Σ5 (001) twist grain boundary in CsCl-type RhAl; PBEsol + Landauer transport (remark: the same calculation in r2SCAN missed its lab check on pure metals' clean boundaries); specific resistance: 3.37 fΩ m²; mean electron reflection probability: 61.8 %; Landauer conductance per area: 0.1833 ×10¹⁵ S/m²
copper (110) surface, bare before adsorption, with 8.4 × 10¹⁴ Br atoms/cm² adsorbed, removal of one surface atom as CuBr(g), A = 0.72 nm² per surface cell; rev-vdW-DF2//r²SCAN+rVV10 (remark: not checked against measurements; an upper bound); removal energy (at the easiest site found, with any ligands taken from the surface): 2.94 eV
gas-phase dissociative ionization e⁻ + Me2S → CH3SCH2⁺ + H + 2 e⁻, parent molecule: dimethyl sulfide; B2GP-PLYP-D3(BJ)//ωB97X-D3(BJ) (remark: not checked against measurements); thermochemical threshold energy at 0 K: 10.83 eV
otherwise clean Si(001)-2×1 with in-plane strain ε∥ = −1.5%, reaction SiH2Cl* → SiHCl* + H* (decomposition of an adsorbed fragment; the group's H moves to a surface Si atom that is three or more bonds from its site, and its Si atom bonds to a surface Si atom that is two bonds from its site) at the two atoms of one dimer (Si-SiH2Cl and Si-Cl), lateral cell area of 2.29 nm²; transition-state theory on RPBE//r²SCAN+rVV10 (remark: r2SCAN+rVV10 missed its lab check on barriers; a lower path may exist); log10 of the rate constant of crossing the barrier in s⁻¹ (400 °C): -0.1; log10 of the rate constant of crossing the barrier in s⁻¹ (600 °C): 2.7; log10 of the rate constant of crossing the barrier in s⁻¹ (800 °C): 4.5; log10 of the rate constant of crossing the barrier in s⁻¹ (1000 °C): 5.7
pristine Mo(110), Co atom (bonded to 7 C, and to 3 Mo of the surface) of intact adsorbed CoCp(CO)2, at a coverage of 0.89/nm²; r²SCAN ΔSCF on r²SCAN+rVV10 geometries (remark: not checked against measurements; less sure for a transition metal in a compound); core-level Co 2p3/2 binding-energy shift (relative to Co bonded to 7 C in gaseous CoCp(CO)2, after adding the adsorbate-free surface's work function): -2.66 eV; initial-state part of the Co 2p3/2 shift (relative to Co bonded to 7 C in gaseous CoCp(CO)2, after adding the adsorbate-free surface's work function): 0.64 eV; final-state (screening) part of the Co 2p3/2 shift (relative to Co bonded to 7 C in gaseous CoCp(CO)2, after adding the adsorbate-free surface's work function): -3.30 eV
α-quartz germanium dioxide, interstitial carbon atom; r²SCAN; distance from the C atom to its nearest neighbour, O (charge +4): 1.28 Å; distance from the C atom to its nearest neighbour, O (charge +2): 1.12 Å; distance from the C atom to its nearest neighbour, O (charge 0): 1.19 Å
N_O in amorphous Ga-Zn oxide (Ga:Zn = 5:1), on a threefold-coordinated O site with Ga (1.80, 1.83 Å) and Zn (2.03 Å) neighbors in the pristine host; HSE06 (relaxed in HSE06) (remark: a learned potential made the glass; not checked against measurements, and a related check on crystals missed; one site in one model); effective correlation energy U: -0.13 eV
β-ZrF4(100) with one added ZrF4 unit, reaction Zr(CH3)2* + F* + CH4(g) → Zr(CH3)3* + HF(g) at the added Zr atom (originally bonded to 6 F), A = 1.54 nm² per surface cell; r²SCAN+rVV10 (remark: not checked against measurements); reaction energy of the ligand's uptake: 2.90 eV
SiFN(CH3)2 adsorbed on Si-terminated NbSi2(10-12); optB88-vdW//rev-vdW-DF2 (remark: the same calculation in rev-vdW-DF2 missed its lab check); formation energy (against CH4(g), NH3(g), SiH4(g), HF(g) and H2(g)): -0.94 eV
one hafnium atom incorporated in gamma-phase TiAl at the aluminum lattice site 2.7 Å below the (110) surface terminated by aluminum, Miller indices refer to the four-atom cell; BEEF-vdW on rescaled rev-vdW-DF2 geometries (remark: the same calculation in rev-vdW-DF2 missed its lab check on pure metals); substitution energy (Hf taken from solid Hf, Al returned to solid Al): 1.46 eV; segregation energy (from the like site 5.5 Å deep, negative if this site is favored): 0.02 eV
the aqueous equilibrium [TiO(OH)4]²⁻ + H4SiO4 ⇌ [Ti(H3SiO4)(OH)5]²⁻, ligand, in any protonation state: silicate; r²SCAN-D4/SMD//B3LYP-D4 with no outer waters (remark: not checked against measurements, and ωB97M-V/SMD's mean absolute error on binding constants is 8.1 log units); log10 of the equilibrium constant at 25 °C: 5.2
Si2N2O (space group Cmc21), N on O's site next to a vacancy of O, charge -1, Cs symmetry, local vibrational mode: the highest of 2, an asymmetric Si-N-Si stretch; HSE06 at r²SCAN's lattice (remark: its lab check passed, but had no case like this; the structure may be metastable in r2SCAN); harmonic wavenumber: 1311 cm-1